DFT results

Crystal & System & Theory & Remark & Shortest nonbonded distance from adsorbate H to surface Ti [Å] & Largest change in Si-N bond length on adsorption [Å] \\
\hline
SiMe3(NMe2) adsorbed on TiN(111), with a full layer of F in the places of the next N & molecular adsorption, coverage 1.08 nm⁻² & r²SCAN+rVV10 & an idealized termination & 3.19 & 0.011 \\